PBEsol run on HfGeSi4N8 [No. 82], ε_[001] = +0.5%, uniaxial finished: a = 6.727 Å, c lattice constant = 6.632 Å, density = 5.262 g/cc, average nearest-neighbour interatomic distance = 1.768 Å, shortest Hf nearest-neighbour distance = 1.997 Å, first-shell Hf bond distance (max.) = 1.997 Å
PBEsol run on TaWS4, free-standing 2D crystal, uniaxial strain of -0.75% in the sheet plane, transverse to the shortest primitive vector finished: a = 3.237 Å, lattice parameter b = 5.571 Å, average nearest-neighbour interatomic distance = 2.411 Å, thickness between the outermost atoms = 3.127 Å, shortest Ta nearest-neighbour distance = 2.435 Å, first-shell Ta bond distance (max.) = 2.449 Å
r2SCAN run on Sn3SeTe2 [No. 12], ε_[010] = -1.6%, uniaxial finished: a = 7.685 Å, lattice parameter b = 13.08 Å, c lattice constant = 7.679 Å, density = 6.287 g/cc, average nearest-neighbour interatomic distance = 3.068 Å, shortest Sn nearest-neighbour distance = 3.030 Å
PBEsol run on HfZrO4 [No. 65], -1% isotropic strain within the (001) plane finished: a = 6.759 Å, lattice parameter b = 6.773 Å, c lattice constant = 3.242 Å, density = 7.467 g/cc, average nearest-neighbour interatomic distance = 2.069 Å, shortest O nearest-neighbour distance = 2.057 Å
r2SCAN run on La2TaNbO8 [No. 5], -1.5% isotropic strain within the (100) plane finished: a = 7.250 Å, lattice parameter b = 11.32 Å, c lattice constant = 5.102 Å, density = 6.912 g/cc, average nearest-neighbour interatomic distance = 1.983 Å, shortest Ta nearest-neighbour distance = 1.871 Å
PBE run on NbV2In [No. 40], +1.5% isotropic strain within the (001) plane finished: a = 5.148 Å, lattice parameter b = 6.965 Å, c lattice constant = 7.543 Å, density = 7.603 g/cc, average nearest-neighbour interatomic distance = 2.621 Å, shortest Nb nearest-neighbour distance = 2.562 Å
PBEsol run on CaLaPd4Ge4 [C2/m], -1.5% uniaxial strain along [010] finished: a = 11.01 Å, lattice parameter b = 4.271 Å, c lattice constant = 8.660 Å, density = 7.953 g/cc, average nearest-neighbour interatomic distance = 2.626 Å, shortest Ge nearest-neighbour distance = 2.460 Å
PBEsol run on TiTa [No. 65], +3% isotropic strain within the (001) plane finished: a = 3.325 Å, lattice parameter b = 4.729 Å, c lattice constant = 4.416 Å, density = 10.94 g/cc, average nearest-neighbour interatomic distance = 2.764 Å, shortest Ti nearest-neighbour distance = 2.764 Å
rVV10 run on Pb2SSe [No. 129] finished: a = 4.339 Å, c lattice constant = 12.29 Å, density = 7.538 g/cc, average nearest-neighbour interatomic distance = 3.020 Å, shortest S nearest-neighbour distance = 2.989 Å, first-shell S bond distance (max.) = 3.068 Å
PBE run on MgSnTa2O8 [No. 38], -0.5% isotropic strain within the (010) plane finished: a = 6.328 Å, lattice parameter b = 5.701 Å, c lattice constant = 9.336 Å, density = 6.240 g/cc, average nearest-neighbour interatomic distance = 1.930 Å, shortest Ta nearest-neighbour distance = 1.838 Å
rev-vdW-DF2 run on rhombohedral Pb3P2O8, +1% isotropic strain within the (11-20) plane finished: a = 5.519 Å, c lattice constant = 20.46 Å, density = 7.571 g/cc, average nearest-neighbour interatomic distance = 1.764 Å, shortest Pb nearest-neighbour distance = 2.383 Å, first-shell Pb bond distance (max.) = 2.614 Å [measured: unstrained Pb3P2O8 (low-temperature monoclinic, C2/c): density = 7.43 g/cm³ (single crystal, X-ray density)]
PBEsol run on Ta2MoCo9 [No. 160] finished: a = 5.066 Å, c lattice constant = 18.40 Å, density = 12.04 g/cc, average nearest-neighbour interatomic distance = 2.449 Å, shortest Co nearest-neighbour distance = 2.387 Å, first-shell Co bond distance (max.) = 2.679 Å
PBEsol run on Pb3Ge3WO12 [No. 146], +1% isotropic strain within the (0001) plane finished: a = 11.52 Å, c lattice constant = 8.580 Å, density = 6.139 g/cc, average nearest-neighbour interatomic distance = 1.859 Å, shortest Pb nearest-neighbour distance = 2.374 Å, first-shell Pb bond distance (max.) = 2.437 Å
PBE+D3(BJ) run on In2Ga6Se5S3 [No. 156] finished: a = 3.774 Å, c lattice constant = 31.89 Å, density = 4.808 g/cc, average nearest-neighbour interatomic distance = 2.476 Å, shortest In nearest-neighbour distance = 2.508 Å, first-shell In bond distance (max.) = 2.617 Å
PBEsol run on β-Si3N4, +0.5% isotropic strain within the (0001) plane finished: a = 7.665 Å, c lattice constant = 2.905 Å, density = 3.152 g/cc, average nearest-neighbour interatomic distance = 1.741 Å, shortest Si nearest-neighbour distance = 1.740 Å, first-shell Si bond distance (max.) = 1.747 Å [measured: unstrained Si3N4 (β (hP14), P63/m): a = 7.608, c = 2.911 Å; unstrained Si3N4 (β, P63/m): density = 3.2 g/cm³ (whisker)]
PBEsol run on Rh2CdSn [No. 225], at p = 2.5 GPa finished: a = 6.335 Å, density = 11.41 g/cc, average nearest-neighbour interatomic distance = 2.743 Å, shortest Rh nearest-neighbour distance = 2.743 Å, first-shell Rh bond distance (max.) = 2.743 Å, ΔV/V0 = -1.344 %
PBEsol run on CoNi2Cu [No. 10] finished: a = 4.299 Å, lattice parameter b = 2.440 Å, c lattice constant = 4.320 Å, density = 9.389 g/cc, average nearest-neighbour interatomic distance = 2.440 Å, β (conventional cell) = 110.6 deg
PBE run on Ga3NPAs [No. 156], +1.2% isotropic strain within the (11-20) plane finished: a = 3.768 Å, c lattice constant = 9.344 Å, density = 4.809 g/cc, average nearest-neighbour interatomic distance = 2.212 Å, shortest N nearest-neighbour distance = 1.984 Å, first-shell N bond distance (max.) = 2.292 Å
PBEsol run on Au2Ag3In5Sn2 [No. 8], -1% isotropic strain within the (001) plane finished: a = 10.18 Å, lattice parameter b = 4.478 Å, c lattice constant = 12.03 Å, density = 9.787 g/cc, average nearest-neighbour interatomic distance = 2.896 Å, shortest Sn nearest-neighbour distance = 2.866 Å
PBE run on Cu6InSn [No. 123], -0.5% isotropic strain within the (001) plane finished: a = 3.850 Å, c lattice constant = 7.807 Å, density = 8.823 g/cc, average nearest-neighbour interatomic distance = 2.722 Å, shortest Sn nearest-neighbour distance = 2.722 Å, first-shell Sn bond distance (max.) = 2.738 Å
PBE+D3(BJ) run on Al2Se2ClBr [No. 25], -2.4% isotropic strain within the (001) plane finished: a = 3.445 Å, lattice parameter b = 5.048 Å, c lattice constant = 7.560 Å, density = 4.133 g/cc, average nearest-neighbour interatomic distance = 2.449 Å, shortest Al nearest-neighbour distance = 2.361 Å
PBEsol run on Mg6ZnO7 [No. 12], +1% isotropic strain within the (100) plane finished: a = 9.850 Å, lattice parameter b = 3.015 Å, c lattice constant = 9.037 Å, density = 4.021 g/cc, average nearest-neighbour interatomic distance = 2.113 Å, shortest Zn nearest-neighbour distance = 2.142 Å
PBE+D3(BJ) run on W3MoSe8 [Imm2], +0.5% biaxial strain in the (001) plane finished: a = 3.297 Å, lattice parameter b = 25.67 Å, c lattice constant = 5.675 Å, density = 8.847 g/cc, average nearest-neighbour interatomic distance = 2.533 Å, shortest Se nearest-neighbour distance = 2.529 Å
PBEsol run on Pt2ZnCoO4 [No. 10], -1% isotropic strain within the (100) plane finished: a = 5.053 Å, lattice parameter b = 2.798 Å, c lattice constant = 6.175 Å, density = 11.40 g/cc, average nearest-neighbour interatomic distance = 1.910 Å, shortest Co nearest-neighbour distance = 1.864 Å